DFT results

1. hexagonal BaCu (P6/mmm): r²SCAN theoretical density 4.52 g/cm3, cohesive energy 2.98 eV atom⁻¹, N(E_F) 0.673 per eV per atom
2. monoclinic AcCuSe2 (P21/c), H in an interstitial position: r2SCAN, against HSE06's band edges donor level below the CBM 1.33 eV, interstitial hydrogen acceptor energy E_A − E_V 0.70 eV, deepest defect energy level (above the VBM or below the CBM, whichever is closer) 0.70 eV
3. triclinic Bi3O2Cl5 (P-1): HSE06+D3 computed E_g 3.8 eV
4. InAlI4 (I-4), (100) surface, atoms: as cut: r2SCAN+rVV10 ionization potential (same functional as the slab calculation) 6.51 eV, χ (same functional as the slab calculation) 3.42 eV
5. surface of H–Si(CH2)–CH2–Si–OH dimers strained by −1%: PBE strain plus steric repulsion energy 1.85 eV per dimer, ionization energy (IE) 4.70 eV
6. rhombohedral LiBiO3 (R3c): r²SCAN magnetic moment per atom 0.0 Bohr magnetons per atom
7. Os2Be (I4/mcm), (112) surface: PBE work function φ 4.8 eV
8. beta-BiTaO4: r²SCAN magnetic moment per atom 0.0 Bohr magnetons per atom